r²SCAN predicts that In2O3 (Ia-3) with Sc on 6.25% of the In sites (1.9×10²¹ cm⁻³) (periodic array of neutral dopants, site beside 6 O, at the undoped r2SCAN lattice, a competing form, moved to the site beside 6 O, site symmetry -3) (remark: not checked against measurements) has an energy relative to the preferred form with site symmetry 2 of 0.05 eV, an average first-shell distance around scandium of 2.143 Å and a displacement of the Sc atom from its ideal lattice site of 0.00 Å.
r²SCAN predicts that In2O3 in the Ia-3 structure with 3.12% substitution of In by Ti (9.5×10²⁰ cm⁻³) (periodic array of neutral dopants, site beside 6 O, at the undoped r2SCAN lattice, a competing form, moved to the site beside 6 O, site symmetry -3) (remark: not checked against measurements) has an energy relative to the preferred form with site symmetry 2 of 0.15 eV, an average first-shell distance around titanium of 2.008 Å and a displacement of the Ti atom from its ideal lattice site of 0.00 Å.
r²SCAN gives In2O3 (Ia-3) with Zr on 3.12% of the In sites (9.5×10²⁰ cm⁻³) (periodic array of neutral dopants, site beside 6 O, at the undoped r2SCAN lattice, a competing form, moved to the site beside 6 O, site symmetry -3) (remark: not checked against measurements) an energy relative to the preferred form with site symmetry 2 of 0.21 eV, an average first-shell distance around zirconium of 2.116 Å and a displacement of the Zr atom from its ideal lattice site of 0.00 Å.
r²SCAN predicts that In2O3 (Ia-3) at a substitutional Lu doping level of 1.9×10²¹/cm³ (6.25% of In positions) (periodic array of neutral dopants, site beside 6 O, at the undoped r2SCAN lattice, a competing form, moved to the site beside 6 O, site symmetry -3) (remark: not checked against measurements) has an energy relative to the preferred form with site symmetry 2 of 0.08 eV, an average first-shell distance around lutetium of 2.200 Å and a displacement of the Lu atom from its ideal lattice site of 0.00 Å.